DFT results

DFT-LDA predicts that monoclinic Nb2NiPt in #10 ((001) plane strained biaxially by +1.5%, remaining dimensions unchanged) has a calculated energy gap of 0.00 eV.
HSE12s predicts that Sr2ZrTaO6 in Fm-3m (-0.5% uniaxial strain along [110]) has a calculated energy gap of 0.00 eV.
BEEF-vdW gives YAgAl in P63/mmc a calculated energy gap of 0.00 eV.
M06-2X gives trigonal ordered In0.875Ga0.125Sb0.625As0.375 in #156 (remark: doubtful) a calculated energy gap of 1.61 eV.
TASK gives Zr2IrAu in Pmc21 (on the lattice of Zr2NiAu) a calculated energy gap of 0.00 eV.
evGW0@PBEsol gives tetragonal ordered LaYO2I1.5Br0.5 in #107 a calculated energy gap of 5.64 eV.
WC gives monoclinic K2PbSnGeS4 in #8 a calculated energy gap of 0.90 eV.
HSE06+D3(BJ) predicts that C34H22S4 in C2/m (at 0.5 GPa) has a calculated energy gap of 1.18 eV.